DFT results

Sn₂GeSeTe₂ (space group P3m1), (112̄0) surface plane, d_slab = 8.7 Å | HSEsol | ionization potential 5.12 eV
In6PN5 (space group P31m) | MACE-MPA-0 (machine-learned potential) | volume 17.4 Å³ per atom
SnSi₂CGe₂ (space group P3m1), (112̄0) surface plane, d_slab = 7.6 Å | DFT-PBEsol | electron affinity 4.59 eV
vacancy-ordered double perovskite Cs2SnCl6 (space group Fm-3m), (110) surface, 14.6 Å film | DFT-PBEsol | mean distance to the nearest neighbour 2.695 Å | distance between the film's outermost nuclei 14.34 Å | shortest distance between two atoms 2.421 Å
Ga3Al2N2P3 (space group Cm), neutral Ga-on-Al antisite (next to 1 N), 30-atom cell, from the pure elements | DFT (LDA) (remark: doubtful: it includes the strain energy of another functional's geometry) | defect formation energy 0.76 eV
MoW₂Si₆ (space group C2/m) | DFT-r2SCAN | density of states within about 0.4 eV of the Fermi level 0.097 states/eV per atom
Bi₂OSe₂ (space group P4/nmm), (100) surface plane, d_slab = 6.1 Å | DFT-PBE (remark: doubtful: the gap is so narrow that the bands may be crossed or inverted) | computed band gap 0.06 eV
ordered Si₂.₅Ge₁.₅C (space group Cm), Ga at the Si position (Ga_Si) (site 3 of 5), 1/15 substitution | DFT-PBE | density of states within about 0.4 eV of the Fermi level 0.154 states/eV per atom
ordered Sc₀.₅In₀.₅N (space group R3̄m), Fe at the In position (Fe_In), 1/8 substitution | r²SCAN+rVV10 | net spin moment of the cell 5 μB | largest spin moment on one atom 3.769 μB
NiPtCo₂Fe₂ (space group Amm2) | DFT-PBE | density of states within about 0.2 eV of the Fermi level 0.810 states/eV per atom | spin polarisation near the Fermi level -58.06 % | largest spin moment on one atom 2.894 μB
w-AlN, (101̄0) surface plane, d_slab = 8.1 Å | DFT-PBE | mean distance to the nearest neighbour 1.831 Å | distance between the film's outermost nuclei 6.224 Å | shortest distance between two atoms 1.775 Å
Cu, (111) film, about 8 Å thick | LDA (VWN) | density of states within about 0.2 eV of the Fermi level 0.343 states/eV per atom
TaTiC₂ (space group R3̄m), neutral Ti monovacancy (V_Ti), 28-atom supercell, elemental reference states | MACE-MPA-0 (machine-learned potential) | defect formation energy 6.15 eV
SnSi₅ (space group P31m) | DFT (LDA) | computed widest gap near the Fermi level 0.203 eV | computed gap between filled and empty levels 0.203 eV
Al₃Ni₂Pt (space group Cmmm), (100) surface plane, d_slab = 4.1 Å | DFT-PBEsol | mean distance to the nearest neighbour 2.500 Å | distance between the film's outermost nuclei 2.164 Å | shortest distance between two atoms 2.471 Å
tetragonal HfSrO₃ (space group I4/mcm), (100) surface plane, d_slab = 5.7 Å | DFT-PBE | ionization potential 4.87 eV